First-principles data

r2SCAN meta-GGA predicts that SrGeAs<sub>2</sub>O<sub>8</sub> (space group C2/m) has a cell volume per atom of 13.1 Å3/atom.
DFT-LDA predicts that Cs3KAuCl3 (space group P4/mmm, No. 123) has a cell volume per atom of 36.9 Å3/atom.